MEAM (force field) run on tetragonal Zr4Ag in I4/mmm, #139, (1 0 1)-oriented surface, film thickness 9.4 Å finished: surface energy = 2.2 J/m²